Simulation summary

InGaZnO<sub>4</sub> in the amorphous phase, Zn atom (bonded to 4 O; to 5 O without the defect; 3.46 Å from the defect) at interstitial H (charge -1; as H on metal; nearest metals Ga at 1.6 Å, Zn at 1.7 Å, In at 2.9 Å, Zn at 3.0 Å and Zn at 3.5 Å) | LAK on r²SCAN geometries (remark: such values missed their lab check; a learned potential made the glass; usually not the lowest form at this charge; includes a lasting rearrangement of the glass) | quadrupole coupling C_Q of ⁶⁷Zn 26.0 MHz
amorphous oxide with a metal composition of In:Ga:Zn = 1:3:2, Zn atom (bonded to 4 O; 2.93 Å from the defect) at an O vacancy (charge +2; the missing O was bonded to 3 Ga; nearest metals Ga at 2.3 Å, Ga at 2.6 Å, Ga at 2.8 Å, Ga at 2.8 Å and Zn at 2.9 Å) | r²SCAN (remark: such values missed their lab check; a learned potential made the glass) | quadrupole coupling C_Q of ⁶⁷Zn 27.9 MHz | field-gradient asymmetry η 0.63
amorphous In-Ga-Zn oxide (In:Ga:Zn = 1:1:4), Zn atom (bonded to 5 O; 3.16 Å from the defect) at interstitial H (charge -1; as H on metal; nearest metals In at 1.8 Å, In at 2.0 Å, Zn at 3.0 Å, Zn at 3.0 Å and Zn at 3.2 Å) | HSE06 on r²SCAN geometries (remark: such values missed their lab check; a learned potential made the glass; usually not the lowest form at this charge; includes a lasting rearrangement of the glass) | quadrupole coupling C_Q of ⁶⁷Zn -13.2 MHz
amorphous oxide with a metal composition of In:Ga:Zn = 1:3:6, Zn atom (bonded to 4 O at 1.98 to 2.09 Å), defect-free, quenched sample 2 | r²SCAN with semicore states (remark: such values missed their lab check; a learned potential made the glass) | quadrupole coupling C_Q of ⁶⁷Zn 29.0 MHz
amorphous indium zinc oxide with an atomic In:Zn ratio of 1:1, Zn atom (bonded to 4 O; 2.49 Å from the defect) at an O vacancy (charge +2; the missing O was bonded to 3 In and 1 Zn; nearest metals In at 2.1 Å, Zn at 2.5 Å, In at 2.6 Å, In at 2.6 Å and In at 3.5 Å) | HSE06 on r²SCAN geometries (remark: such values missed their lab check; a learned potential made the glass; includes a lasting rearrangement of the glass) | quadrupole coupling C_Q of ⁶⁷Zn 39.0 MHz
amorphous indium zinc oxide with an atomic In:Zn ratio of 1:3, Zn atom (bonded to 4 O; 3.46 Å from the defect) (the lower in coupling of 2 such) at an O vacancy holding one H (charge +1; as H on metal; the missing O was bonded to 2 In and 1 Zn; nearest metals Zn at 1.8 Å, In at 2.1 Å, Zn at 2.7 Å, In at 2.7 Å and Zn at 2.9 Å) | r²SCAN (remark: such values missed their lab check; a learned potential made the glass; includes a lasting rearrangement of the glass) | quadrupole coupling C_Q of ⁶⁷Zn -13.9 MHz | field-gradient asymmetry η 0.25
amorphous oxide with a metal composition of In:Ga:Zn = 4:1:1, Zn atom (bonded to 4 O; 3.67 Å from the defect) at an O vacancy (charge +2; the missing O was bonded to 3 In and 1 Ga; nearest metals Ga at 1.6 Å, In at 2.1 Å, In at 2.5 Å, In at 2.8 Å and In at 3.3 Å) | LAK on r²SCAN geometries (remark: such values missed their lab check; a learned potential made the glass) | quadrupole coupling C_Q of ⁶⁷Zn 26.3 MHz
amorphous oxide with a metal composition of In:Ga:Zn = 5:1:3, Zn atom (bonded to 4 O at 1.91 to 2.08 Å), defect-free, quenched sample 1 | r²SCAN (remark: such values missed their lab check; a learned potential made the glass) | quadrupole coupling C_Q of ⁶⁷Zn 11.3 MHz | field-gradient asymmetry η 0.85